[PBE+U+D3(BJ)-ATM] Cu2GaO4Sc [P-3m1, no. 164]: cell volume per atom = 12.0 Å³/atom
[PET-OMat-S (machine-learned potential)] CGeSn2 [P-4m2, no. 115]: cell volume per atom = 22.6 Å³/atom